[r2SCAN] Nb3Bi (Pm-3n), Sn at the Bi position, 1 out of 8: ΔE_sub = -0.83 eV
[PET-OMat-S (machine-learned potential)] USiSe (I4/mmm), neutral interstitial Se, 30-atom supercell, elemental reference states: energy of formation = -0.09 eV